DFT results

orthorhombic Pbcn (No. 60) HfO₂ with La on 6.25% of the cation sublattice, compensating vacancies on 1.56% of the O sublattice and uncompensated vacancies on another 1.56% of the O sublattice (σ = 0, single SQS configuration, Hf₃₀La₂O₆₂) was studied in DFT-PBEsol (remark: not checked against measurements), where its ΔE relative to the polar Pca2_1 phase equals 73.8 meV per formula unit.